DFT results

| Formula | System | Functional | Remark | Result |
|---|---|---|---|---|
| amorphous Si3N4 with 4.3 F and 4.3 NH per nm² | O atom (in OH; bonded to H, and to Si of the surface; accepting an H bond from N) of reacted H2O (split into OH (on Si) and H (on N)), θ = 0.86 nm⁻² | HSE06 ΔSCF on r2SCAN+rVV10 geometries | its lab check passed, but had no case like this; one small patch, and a learned potential made the glass; the surface is metastable, as it has a lower form; other products may be lower | core-level O 1s binding energy (from the vacuum level of the adsorbate-free surface, calibrated to one measured line) 538.64 eV |
| AlHF2/Ru(0001) | - | rev-vdW-DF2 | - | shortest bond from adsorbate Al to surface Ru 2.55 Å; shortest bond from adsorbate F to surface Ru 2.29 Å; shortest bond from adsorbate H to surface Ru 1.69 Å; longest Al-F bond length within the adsorbate 1.74 Å; Al-H bond length within the adsorbate 1.91 Å |